Simulation summary

single interstitial In atom in a-Ru72B28, relaxed from the largest voids, mean over sites; r2SCAN (remark: this method missed its lab check; a learned potential made the glass; other atoms move most in some hops; single hops understate the barrier to diffusion); lowest barrier for a single hop: 2.06 eV
P-substituted γ-InSe (R3m, 6.25% P on the Se site, 1.1×10²¹ cm⁻³), bulk layered crystal, periodic array of neutral dopants, site beside 3 In (in its layer's lower half, along z), at the undoped r2SCAN+rVV10 lattice, site symmetry 3m, no spin-orbit coupling; r2SCAN on r2SCAN+rVV10 geometries (remark: the same calculation in HSE06 missed its lab check; another form is close in energy, and other methods may prefer it); optical mass for E ∥ c in the rigid-band model of the undoped crystal at matched hole density: 0.333 m_e; rigid-band basal-plane (⊥ c) hole optical mass of the dopant-free host at the same carrier concentration: 1.35 m_e
monoclinic ZrO2, Co_Zr center, charge +1, spin 2, about C1 symmetry, nucleus: O with 1 Co at 1.92 Å and 2 Zr at 2.08 to 2.09 Å, 1.92 Å from the atom with the most spin; PBEsol on HSE06 geometries (remark: a lower, rearranged state exists; the ground state is unsure; another electronic state than HSE06's); ¹⁷O isotropic hyperfine coupling constant: -2.89 MHz; anisotropic ¹⁷O hyperfine coupling constant b (A∥ = a + 2b): 0.51 MHz; electric quadrupole interaction constant eQV_zz/h of O-17: -6.15 MHz; spin density integrated over the atom's Voronoi cell: -0.019 electrons
(001)-cut slab of alpha-PbO2-type TiO2 (Pbcn) with 6 cationic layers and vacuum on both sides, indexed on a 4.5 × 5.5 × 4.9 Å cell, 2×1 cell, with 5 H2O taken up on each face per 50 Å² cell; PBEsol on r2SCAN+rVV10 geometries (remark: the same calculation in r2SCAN+rVV10 missed its lab check); specific surface energy (mean of both faces, relative to the crystal and free H2O at 0 K): -0.58 J m-2; [E(slab + n H2O) − E(bare slab) − n E(H2O)]/n: -1.103 eV
bare monoclinic-phase HfO2 (-111) substrate, F atom (bonded to Si, and to Hf of the surface; F-Si 1.68 Å, F-surface Hf 2.32 Å) of intact adsorbed SiF4, coverage 0.76 per nm²; HSE06 ΔSCF on r2SCAN+rVV10 geometries (remark: its lab check passed, but had no case like this; at best metastable, as a reacted form is lower); BE(F 1s) relative to E_vac of the surface prior to adsorption (single-line experimental calibration): 692.01 eV
OsAl (Pm-3m), unsupported Ø 0.96 nm nanowire with [100] axial orientation, made, 16 atoms per repeat, as Al8Os8; r2SCAN (remark: partly reconstructed from the ideal cut); g(EF), electronic density of states per atom at the Fermi level: 0.801 states/(eV atom)
4H-SiC, nearest-neighbor O_i–Si_C pair, 4H polytype, charge +1, spin 1/2, on the quasi-cubic site of C, about C1 symmetry, nucleus: Si with 4 C at 1.87 to 1.89 Å, 4.63 Å from the atom with the most spin; r2SCAN on HSE06 geometries (remark: this charge is never the stable one; the isotropic part lacks core polarization); ²⁹Si isotropic hyperfine coupling constant: -55.7 MHz; axial component b of the ²⁹Si hyperfine tensor (A∥ = a + 2b): -7.21 MHz
amorphous Ga-Zn-O with Ga:Zn = 5:1, Zn atom (bonded to 5 O; to 4 O without the defect; 3.38 Å from the defect) at an O vacancy (charge +2; the missing O was bonded to 2 Ga and 1 Zn; nearest metals Zn at 2.2 Å, Ga at 2.4 Å, Ga at 2.9 Å, Zn at 3.3 Å and Ga at 3.3 Å); LAK on r2SCAN geometries (remark: such values missed their lab check; a learned potential made the glass; includes a lasting rearrangement of the glass); ⁶⁷Zn NMR quadrupolar coupling parameter C_Q: 16.9 MHz
amorphous In-Ga oxide (In:Ga = 2:1), H atom (neighbours Ga at 1.58 Å (which has 3 O), In at 2.28 Å (5 O); nearest O at 2.49 and 2.68 Å) at interstitial H (charge -1; as H on metal; nearest metals Ga at 1.6 Å, In at 2.3 Å, In at 2.9 Å, In at 3.5 Å and In at 3.6 Å); HSE06 on r2SCAN geometries (remark: such values missed their lab check, which had only other elements; a learned potential made the glass; usually not the lowest form at this charge; includes a lasting rearrangement of the glass); C_Q (e²qQ/h) of ²H: 0.069 MHz; electric field gradient asymmetry parameter: 0.18
layered h-AlN (constrained flat) doped with 2.08 cat.% Ca and with O on 2.08% of the anion sites, stress-free, one quasi-random Al47CaN47O cell; HSE06 on r2SCAN+rVV10 geometries (remark: not checked against measurements); valence-band maximum relative to that of the wurtzite phase, aligned at the anions: 0.97 eV; LUMO level relative to the wurtzite phase's LUMO, aligned at the anions: 0.31 eV
amorphous SiO2 with a surface concentration of 1.4 free –OH sites/nm², etch step (*O)3Si(OH) + H2O(g) → (*O)2Si(OH)2 + *OH (H2O breaking the Si-O back bond), at the Si that starts bonded to O at 1.62, O at 1.63, O at 1.65 and O at 1.66 Å, whose 1.66 Å bond breaks, 1.45 nm² cell; HSE06-D3(BJ)//r2SCAN+rVV10 (remark: one patch of a glass that a learned potential made; one site of one small amorphous model; the surface is metastable, as it has a lower form); computed energy gap Eg of the thin slab with its surface states prior to the reaction: 6.90 eV; highest occupied level of the slab relative to the vacuum level before reaction: -8.95 eV; lowest unoccupied level of the slab relative to the vacuum level before reaction: -2.05 eV; computed electronic band gap of the product-adsorbed thin slab, with surface states included: 7.10 eV
bixbyite In2O3, Co_In center, charge -1, spin 3/2, on the In site with 6 O at a mean 2.19 Å, about C2 symmetry, nucleus: In with 6 O at 2.16 to 2.21 Å, 3.78 Å from the atom with the most spin, mean of 2 alike; HSE06 (remark: rough, as it's sensitive to the k-mesh; the isotropic part lacks core polarization); A(¹¹⁵In) principal value (smallest in magnitude): 7.42 MHz; intermediate-magnitude principal value of the ¹¹⁵In hyperfine tensor: 7.71 MHz; A(¹¹⁵In) principal value (largest in magnitude): 9.22 MHz